SnSiO4 [Pmn21]; DFT (PBE); volume 10.2 Å³/atom
Cd2Hg2Zn4P4Br3Cl [Fmm2, #42]; PET-OMAD-S (machine-learned potential); volume 25.4 Å³/atom
zinc-blende SnC [F-43m, #216]; SCAN; volume 16.0 Å³/atom
sodium lithium niobium oxide (NaLiNb2O6) [R3, #146]; DFT (PBEsol); volume 11.9 Å³/atom